Formula  Symmetry  Theory  Remark  ω_max(Γ) [1/cm]
MgRuSbO6  P42nm, #102  r²SCAN  without LO-TO splitting  791
BaMg2P2  P-3m1, #164  r2SCAN+rVV10  without LO-TO splitting  313
RbFe(SeO3)(SeO4)  R-3m  r2SCAN+U  has imaginary modes; without LO-TO splitting  972
La2Si2O7 (lanthanum disilicate)  P1, #1  r²SCAN  without LO-TO splitting  1002
CaCu6O8  Fm-3m, #225  r²SCAN  without LO-TO splitting  578
Ni2Fe3P6TeO24  R3, #146  r2SCAN+U  without LO-TO splitting  1230
Ti2InN MAX phase  -  r²SCAN  without LO-TO splitting  576
BaAg2HfF8  P2/m  r²SCAN  has imaginary modes; without LO-TO splitting  574
LaAg2CuF8  P-1, #2  r²SCAN  has imaginary modes; without LO-TO splitting  524
Ag2CuMgF6  P21/c  r²SCAN  without LO-TO splitting  519
Ca3Se2S  P-3m1, #164  r2SCAN+rVV10  without LO-TO splitting  293
SrGa2O4 (strontium gallate)  P21/c, #14  r²SCAN  without LO-TO splitting  771